{"compound": "Ag3SbS2Te2", "space_group": "C2", "method": "PET-OMAD-S (machine-learned potential)", "Debye temperature from elastic constants [K]": 158.9}
{"compound": "orthorhombic In₅ZnRh₄La₂", "space_group": "No. 65", "method": "PBEsol", "remark": "doubtful: the cell and its end members may not have kept one structure", "energy of mixing ΔE_mix (reference states: LaRh₂Zn₃ and LaRh₂In₃, both in space group P6/mmm) [meV per atom]": 4.271}